First-principles data

InGaZnO4 in a low-density amorphous state at 5.53 g/cm³, O atom (bonded to 1 In, 1 Ga and 1 Zn; 2.82 Å from the defect) at an O vacancy (charge 0; the missing O was bonded to 2 In and 1 Zn; nearest metals In at 1.6 Å, In at 1.9 Å, Zn at 3.4 Å, Zn at 3.4 Å and Zn at 3.5 Å)
functional: r2SCAN
remark: not checked against measurements; a learned potential made the glass; with the core hole its sign may differ
O 1s binding energy shift in the initial-state approximation, relative to the O mean in the pristine film: 0.07 eV
initial-state ΔBE(O 1s) vs. the same atom without the defect: 0.34 eV